Calculated properties

Crystal  Symmetry  Case  Functional  Result
AsLa$_{3}$Te$_{3}$  P2$_{1}$/m, no. 11  -  r²SCAN+rVV10  shear modulus of elasticity 19 GPa; Young's modulus E 48 GPa
NiRuTh$_{2}$(100)  P2$_{1}$/m, no. 11  no spin  r2SCAN  work function Φ 2.76 eV
O$_{6}$ThTi$_{2}$  C2/c, no. 15  -  r2SCAN  net spin moment 0.00 μB per atom
YMgCo2Ni2  Imm2  (011) surface  RPBE  RPBE E$_{ads}$(N$_{2}$, molecular) -0.83 eV
Pt3Sb2  Ibam  -  r²SCAN+rVV10  calculated E$_{g}$ 0.00 eV
HfNZr$_{2}$  C222$_{1}$, no. 20  -  r²SCAN+rVV10  ΔE$_{f}$ -1.08 eV/atom
In$_{2}$NZr$_{2}$  P-3m1, no. 164  -  r2SCAN  net spin moment 0.00 μB per atom
sigma-phase AlNb$_{2}$(101)  -  -  r2SCAN  surface energy per unit area 2.35 J m-2